Simulation summary

According to DFT-PBEsol, tetragonal GdLiAl3 (#107) has a volume of 18.9 Å3/atom.